DFT results

Compound  Case  Method  Remark  Ionization rate constant K_iz for Maxwellian electrons at T_e = 2 eV [m³/s]  Ionization rate constant K_iz for Maxwellian electrons at T_e = 3 eV [m³/s]  Ionization rate constant K_iz for Maxwellian electrons at T_e = 5 eV [m³/s]  Ionization rate constant K_iz for Maxwellian electrons at T_e = 10 eV [m³/s]
gaseous Ir(PH3)  name: (phosphine)iridium  binary-encounter-Bethe (BEB) theory on Hartree-Fock orbitals with an ωB97M-V threshold  not checked against measurements; Hartree-Fock's electronic state may differ from DFT's  9.7e-16  5.5e-15  2.6e-14  1.1e-13
gaseous SiF3(NH2)  name: aminotrifluorosilane  binary-encounter-Bethe (BEB) theory on Hartree-Fock orbitals with an ωB97M-V threshold  not checked against measurements  4.1e-17  4.4e-16  4e-15  3e-14
gaseous ZrHF  name: fluorohydridozirconium  binary-encounter-Bethe (BEB) theory on Hartree-Fock orbitals with an ωB97M-V threshold  not checked against measurements; Hartree-Fock's electronic state may differ from DFT's  8e-16  3.9e-15  1.6e-14  6.1e-14
gaseous IrS3  name: iridium trisulfide  binary-encounter-Bethe (BEB) theory on Hartree-Fock orbitals with an ωB97M-V threshold  not checked against measurements; its ionization threshold is unsure; Hartree-Fock's electronic state may differ from DFT's; spin-contaminated  4.9e-16  3.8e-15  2.4e-14  1.1e-13
gaseous RuCl2(OH)  name: dichloro(hydroxo)ruthenium  binary-encounter-Bethe (BEB) theory on Hartree-Fock orbitals with an ωB97M-V threshold  not checked against measurements; Hartree-Fock's electronic state may differ from DFT's; a ground state's spin is unsure  1.8e-16  1.8e-15  1.3e-14  7.6e-14
gaseous Al(OAc)  name: (acetato)aluminium  binary-encounter-Bethe (BEB) theory on Hartree-Fock orbitals with an ωB97M-V threshold  not checked against measurements  5.8e-16  3.3e-15  1.6e-14  7.1e-14
gaseous GeEt4  name: tetraethylgermane  binary-encounter-Bethe (BEB) theory on Hartree-Fock orbitals with an ωB97M-V threshold  not checked against measurements  7.1e-16  5.4e-15  3.5e-14  1.8e-13
gaseous NiCl2(PH3)  name: dichloro(phosphine)nickel  binary-encounter-Bethe (BEB) theory on Hartree-Fock orbitals with an ωB97M-V threshold  not checked against measurements; its ionization threshold is unsure; Hartree-Fock's electronic state may differ from DFT's  2.7e-16  2.5e-15  1.7e-14  9.2e-14
gaseous AlH2Br  name: bromodihydridoaluminium  binary-encounter-Bethe (BEB) theory on Hartree-Fock orbitals with an ωB97M-V threshold  not checked against measurements  2.1e-16  1.9e-15  1.3e-14  6.4e-14
gaseous ZnMe(OH)  name: hydroxo(methyl)zinc  binary-encounter-Bethe (BEB) theory on Hartree-Fock orbitals with an ωB97M-V threshold  not checked against measurements  1.2e-16  1.1e-15  8.1e-15  4.6e-14
gaseous InEtCl  name: chloro(ethyl)indium  binary-encounter-Bethe (BEB) theory on Hartree-Fock orbitals with an ωB97M-V threshold  not checked against measurements  5.6e-16  3.7e-15  2.1e-14  9.7e-14
gaseous GeCl3(OH)  name: trichloro(hydroxy)germane  binary-encounter-Bethe (BEB) theory on Hartree-Fock orbitals with an ωB97M-V threshold  not checked against measurements  1.2e-16  1.5e-15  1.3e-14  7.9e-14
gaseous SrCl  name: strontium monochloride  binary-encounter-Bethe (BEB) theory on Hartree-Fock orbitals with an ωB97M-V threshold  not checked against measurements  3.8e-15  1.3e-14  4e-14  1.1e-13
gaseous Zr(OtBu)4  name: tetrakis(tert-butoxo)zirconium  binary-encounter-Bethe (BEB) theory on Hartree-Fock orbitals with an ωB97M-V threshold  not checked against measurements; Hartree-Fock's electronic state may differ from DFT's  7.9e-16  7.2e-15  5.4e-14  3.1e-13
gaseous TiCpH2  name: (cyclopentadienyl)dihydridotitanium  binary-encounter-Bethe (BEB) theory on Hartree-Fock orbitals with an ωB97M-V threshold  not checked against measurements; Hartree-Fock's electronic state may differ from DFT's  1.2e-15  6.5e-15  3.1e-14  1.3e-13
gaseous W(NH2)2  name: diamidotungsten  binary-encounter-Bethe (BEB) theory on Hartree-Fock orbitals with an ωB97M-V threshold  not checked against measurements; Hartree-Fock's electronic state may differ from DFT's; a ground state's spin is unsure  7.4e-16  4.3e-15  2.2e-14  9.2e-14
gaseous NiHCl  name: chlorohydridonickel  binary-encounter-Bethe (BEB) theory on Hartree-Fock orbitals with an ωB97M-V threshold  not checked against measurements; Hartree-Fock's electronic state may differ from DFT's  1.3e-16  1.3e-15  9e-15  4.7e-14
gaseous Cu(nacnac)(PH3)  name: (N,N'-dimethyl-2,4-pentanediiminato)(phosphine)copper  binary-encounter-Bethe (BEB) theory on Hartree-Fock orbitals with an ωB97M-V threshold  not checked against measurements; Hartree-Fock's electronic state may differ from DFT's  1.6e-15  8e-15  4e-14  1.9e-13
gaseous HfCl3(Me-amd)  name: trichloro(N,N'-dimethylacetamidinato)hafnium  binary-encounter-Bethe (BEB) theory on Hartree-Fock orbitals with an ωB97M-V threshold  not checked against measurements; Hartree-Fock's electronic state may differ from DFT's  5e-16  4.4e-15  3.1e-14  1.7e-13
gaseous CHClBr2  name: dibromochloromethane  binary-encounter-Bethe (BEB) theory on Hartree-Fock orbitals with an ωB97M-V threshold  not checked against measurements  2.8e-16  2.6e-15  1.8e-14  9.3e-14
gaseous Al(vinyl)3  name: trivinylaluminium  binary-encounter-Bethe (BEB) theory on Hartree-Fock orbitals with an ωB97M-V threshold  not checked against measurements  5.3e-16  4.2e-15  2.6e-14  1.3e-13
gaseous iPrOH  name: isopropanol  binary-encounter-Bethe (BEB) theory on Hartree-Fock orbitals with an ωB97M-V threshold  not checked against measurements  1.1e-16  1.2e-15  9.3e-15  5.7e-14
gaseous AlH(NMe2)2  name: bis(dimethylamido)hydridoaluminium  binary-encounter-Bethe (BEB) theory on Hartree-Fock orbitals with an ωB97M-V threshold  not checked against measurements  6.3e-16  4.2e-15  2.5e-14  1.3e-13
gaseous La(OH)  name: hydroxolanthanum  binary-encounter-Bethe (BEB) theory on Hartree-Fock orbitals with an ωB97M-V threshold  not checked against measurements; its ionization threshold is unsure; Hartree-Fock's electronic state may differ from DFT's  6.9e-15  2.1e-14  5.9e-14  1.4e-13